[r2SCAN meta-GGA] tetragonal Sc2Co5AlB2 in P4/mbm: formation energy = -0.51 eV/atom
[r2SCAN+rVV10] fluoborite (Mg3(BO3)F3): formation energy = -3.38 eV/atom